Computed values

Compound  Symmetry  Method  Calculated min. direct gap [eV]
Na2BaSnBr6  R3  vdW-DF  3.464